DFT results

DFT (r2SCAN) predicts that the diamond(001)/V$_3$Ir interface has an energy per unit interface area of 3.86 J/m².
DFT (r2SCAN) gives a Ta$_{0.8}$Dy$_{0.2}$O$_{1.97}$N$_{0.22}$ gate dielectric on 4H-SiC (remark: a learned potential made the glass) a dielectric layer mass density of 7.496 g cm⁻³ and an electronic contribution to the insulator's dielectric constant of 4.238.
DFT (r2SCAN) predicts that the 3C-SiC(110)/Ca$_2$In interface has an energy per unit interface area of 1.80 J/m².
r2SCAN+rVV10 gives CuAu(101) in contact with tellurium dioxide (100) an interfacial distance of 2.52 Å.
r2SCAN+rVV10 predicts that C2/m Ni3Sn4(001) on Fm-3m YP(100) has an interfacial work of separation of 1.28 J/m², a closest atomic contact across the interface of 2.27 Å and an interfacial contact potential of 0.41 eV.
DFT (r2SCAN) gives the CdZnTe$_2$(001)/VPt$_2$ interface an energy per unit interface area of 1.14 J/m².
r2SCAN+rVV10 gives ZrPtGe(001) (Pnma) grown on Ti$_2$AlC(0001) (P6$_3$/mmc) an interfacial work of separation of 4.40 J/m², a closest atomic contact across the interface of 2.47 Å and an interfacial contact potential of -0.34 eV.
r2SCAN+rVV10 predicts that zinc telluride (110) (F-43m) grown on titanium dioxide (101) (I4$_1$/amd) has an interfacial work of separation of 0.23 J/m², a closest atomic contact across the interface of 2.84 Å and an interfacial dipole of -0.28 eV.
r2SCAN+rVV10 predicts that the zinc tin phosphide (110) (I-42d)/zinc selenide (110) (F-43m) heterojunction (remark: not checked against measurements) has a VBO (ZnSnP$_2$ relative to ZnSe) of 0.49 eV and a CBO (ZnSnP$_2$ relative to ZnSe) of 0.00 eV.
r2SCAN+rVV10 predicts that HoTl(110) (Pm-3m) grown on titanium dioxide (110) (P4$_2$/mnm) (remark: this method failed a lab check: work of separation) has an interfacial work of separation of 2.28 J/m².
r2SCAN+rVV10 with HSE06 band edges gives chromium(110) in contact with barium tungstate (101) a Schottky barrier height for electrons of 1.02 eV.
r2SCAN+rVV10 with HSE06 band edges predicts that the lanthanum yttrium oxide (110) (Pnma)/Ba$_5$Ta$_4$O$_{15}$(0001) (P-3m1) heterojunction has a VBO (LaYO$_3$ relative to Ba$_5$Ta$_4$O$_{15}$) of 0.97 eV and a CBO (LaYO$_3$ relative to Ba$_5$Ta$_4$O$_{15}$) of 2.98 eV.
r2SCAN with HSE06 band edges gives the interface between crystalline Nb$_3$Ru and alumina (remark: a learned potential made the glass; doubtful) a Schottky barrier height for holes of 4.349 eV.
r2SCAN+rVV10 gives indium(101) (I4/mmm) grown on yttrium scandate (001) (Pnma) (remark: this method failed a lab check: work of separation) an interfacial work of separation of 0.90 J/m².
r2SCAN+rVV10 predicts that titanium aluminide (101) in contact with C54-structured titanium disilicide (001) (remark: this method failed its lab check) has an interfacial work of separation of 3.89 J/m², a metal–substrate work of adhesion W$_a$ (not exceeding 2σ_metal) of 3.89 J/m² and a contact angle (CA) of 26 deg.
hybrid DFT (HSE06) predicts that Be substituting for Ga at the HfN(111)/GaN(0001) interface (2.85×10¹⁴ per cm²) (remark: another sort of site lies lower; a lone dopant may differ; an idealized interface; the same calculation in r2SCAN failed its lab check on Si and Ge) has a change in n-type Schottky barrier height (doped − undoped) of 1.01 eV.